First-principles data

Nb3TaAs2N2 (Cm, No. 8) by PBEsol -> mean distance between the nitrogen site and the 6 closest atoms 2.313 Å
Nb4SbAsN2 (Pc, No. 7) by PBEsol -> mean distance between the nitrogen site and the 6 closest atoms 2.310 Å